With r²SCAN, we obtain for monoclinic NbO(PO4) (P21/c) a net spin moment of 0.00 μB/atom.
Calculations on the (010) surface of Cu2O (Pbcm) with r2SCAN+U+rVV10 yield a γ_surf of 1.05 J/m².